Computed values

[SevenNet-l3i5 (machine-learned potential)] NbSnS4 in No. 164, Te dopant on a S site (next to 3 Nb), 1/16 substitution (remark: doubtful: it includes the strain energy of another functional's geometry): substitutional energy = 0.53 eV
[SevenNet-0 (machine-learned potential)] rutile SnO2 in No. 136, Ge dopant on a Sn site, 1/8 substitution: substitutional energy = 0.45 eV
[PBE] InGaAsSb in R3m, Sn substituting for Sb, 1 in 7: substitutional energy = 0.66 eV
[LDA] InGa2As2Sb in P3m1, Bi substituting for Sb, 1 in 4: substitutional energy = 0.47 eV
[MACE-MPA-0 (machine-learned potential)] Ta2WMoS8 in No. 1, Cl dopant on a S site (site 2 of 8), 1/16 substitution (remark: doubtful: it includes the strain energy of another functional's geometry): substitutional energy = -0.10 eV
[optB88-vdW] W2AlSi3 in P4mm, Ge substituting for Si (next to 4 Al, 1 Si and 5 W), 1 in 12 (remark: doubtful: it includes the strain energy of another functional's geometry): substitutional energy = 0.57 eV
[PBE] A15 Cr3Si, vanadium dopant on a Cr site, 1/24 substitution (remark: doubtful: it includes the strain energy of another functional's geometry): substitutional energy = -0.35 eV
[PET-OMat-S (machine-learned potential)] ordered Si0.5Ge0.5 in No. 62, N dopant on a Ge site, 1/16 substitution: substitutional energy = 1.18 eV